{"formula": "Li2SrSnSe4", "sg": "I-42m", "case": "(100) surface, 3.5 Å film", "xc": "r2SCAN+SOC", "remark": "doubtful: it includes the strain energy of another functional's geometry", "surface energy [J/m²]": 0.38}
{"formula": "Ca8PtIn2(001) surface", "sg": "C2/m, No. 12", "case": "6.7 Å film", "xc": "GGA-PBEsol", "surface energy [J/m²]": 0.70}
{"formula": "UPb2(100) surface", "sg": "Cmmm, No. 65", "case": "6.7 Å film", "xc": "GGA-PBEsol", "surface energy [J/m²]": 0.77}
{"formula": "CsAlSe2(110) surface", "sg": "Ama2, No. 40", "case": "8.3 Å film", "xc": "r²SCAN", "surface energy [J/m²]": 0.44}
{"formula": "Na2TiTeO6(11-20) surface", "sg": "R-3, No. 148", "case": "10.8 Å film", "xc": "r²SCAN", "surface energy [J/m²]": 1.16}
{"formula": "BaY2NiO5(100) surface", "sg": "Immm, No. 71", "case": "7.5 Å film", "xc": "r2SCAN+rVV10", "remark": "not the ground state; doubtful: it includes the strain energy of another functional's geometry", "surface energy [J/m²]": 1.50}
{"formula": "V3W2Mo3(100) surface", "sg": "Immm, No. 71", "case": "7.7 Å film", "xc": "r2SCAN+SOC", "surface energy [J/m²]": 3.56}
{"formula": "MgAg5Ga6(010) surface", "sg": "C2/m, No. 12", "case": "4.4 Å film", "xc": "GGA-PBEsol", "surface energy [J/m²]": 0.99}